First-principles data

RPBE predicts that elemental rhodium [Fm-3m] (fully relaxed (111)[-1-12] shear deformation) has a shear stress (true) at 1.4% applied shear strain of 1.80 GPa, a shear stress (true) at 3.5% applied shear strain of 4.56 GPa, a shear stress (true) at 7% applied shear strain of 9.10 GPa, a shear stress (true) at 10.5% applied shear strain of 13.2 GPa, a shear stress (true) at 14% applied shear strain of 16.3 GPa and a shear stress (true) at 17.5% applied shear strain of 17.9 GPa.